First-principles data

Task: estimate the PBEsol result for Pt₂PdIn₄ (space group R3̄m, #166).
Answer: C33 158.7 GPa, C44 47.63 GPa and Poisson's ratio ν_H in the Hill approximation 0.424

Task: estimate the PBEsol result for Sb substituting for S (site 2 of 3) in Hf3Sn2S3Se7 (space group P3m1) (1 in 9) (remark: doubtful: it includes the strain energy of another functional's geometry).
Answer: substitution energy E_sub 3.05 eV

Task: estimate the HSE06 result for the (101̄0) facet of Rb₂NaRhCl₆ (space group P3̄m1, #164) (18.0 Å thick film).
Answer: ⟨d_NN⟩ 2.589 Å, slab thickness between the outermost nuclei 16.24 Å and shortest interatomic distance 2.352 Å

Task: estimate the PET-MAD-S 1.6 (machine-learned potential) result for a niobium-for-titanium substitution (site 1 of 2) in Ti₃Rh (space group Cmcm, #63) (1 out of 24).
Answer: substitution energy E_sub 0.12 eV

Q: What does HSE06 give for the (112̄0) facet of Cs₄ZnAs₂ (space group R3̄m, #166) (15.4 Å thick film)?
A: The surface formation energy is 0.22 J/m2.

Task: estimate the r²SCAN result for a (100) surface slab of MnNi₄Ge (~11 Å thick, indexed on the ordered crystal's axes, outermost Ni replaced by Au).
Answer: WF 4.95 eV

Task: estimate the HSE06 result for the (112̄0) facet of Co₂AgCu (space group R3m, #160) (6.5 Å thick film) (remark: doubtful: it includes the strain energy of another functional's geometry).
Answer: surface formation energy 1.05 J/m2

Q: What does MS0 give for Cu substituting for Zn (site 1 of 3) in MgZnSSe (space group Cm) (1 in 9) (remark: doubtful: it includes the strain energy of another functional's geometry)?
A: The substitution energy E_sub is 1.74 eV.

Q: What does HSE12 give for Sc₃RhGa₃Si₂ (space group P6̄2m, #189)?
A: The DOS within ~0.2 eV of E_F is 0.197 states/eV per atom.

Task: estimate the PET-OMat-S (machine-learned potential) result for the neutral antimony vacancy (site 1 of 2) in Ca₈Sb₅Te (space group I4̄, #82) (28-atom simulation cell, with respect to the elemental phases).
Answer: formation energy E_f 1.63 eV

Q: What does HSE03 give for a two-dimensional crystal of Mn₂CoO₆ (space group P3̄1m, #162) (1L)?
A: The electron affinity is 6.85 eV.

Task: estimate the r²SCAN result for Sr₅PbTe₆ (space group P3̄1m, #162).
Answer: density 5.163 g/cc, ⟨d_NN⟩ 3.352 Å, lattice constant a 8.064 Å, c 8.056 Å, mean separation ⟨d⟩ between strontium and its 6 closest neighbors 3.362 Å and mean separation ⟨d⟩ between lead and its 6 closest neighbors 3.344 Å